Simulation summary

Formula	Symmetry	Method	Remark	Mixing enthalpy with respect to Cmc21 Bi2SiO5 and Cmc21 Sb2SiO5 [meV per atom]
BiO5SbSi	Cm, No. 8	hybrid DFT (HSE06)	doubtful: it includes the strain energy of another functional's geometry	2.800
Bi3O10SbSi2	P1, No. 1	hybrid DFT (HSE06)	doubtful: it includes the strain energy of another functional's geometry	2.326